DFT results

When tetragonal LiV4O5 (space group I4/m, #87) is calculated with r²SCAN, the density is 5.17 g/cm³, the energy above competing phases is 6 meV/atom, the cohesive energy is 5.83 eV/atom and the states at Fermi level is 0.40 per eV per atom.
When tetragonal LaMn2N2 (space group I4/mmm, #139) is calculated with r²SCAN, the density is 7.01 g/cm³, the energy above competing phases is 255 meV/atom, the cohesive energy is 4.66 eV/atom and the states at Fermi level is 0.46 per eV per atom.
When AlMoO3 (space group P63/mmc) is calculated with r2SCAN+U, the density is 5.37 g/cm³ and the energy above competing phases is 16 meV/atom.
We ran r²SCAN on tetragonal Rb2BaPa2O7 (space group I4/mmm, #139) and found that its density is 6.52 g/cm³, its energy above competing phases is -16 meV/atom and its cohesive energy is 6.31 eV/atom.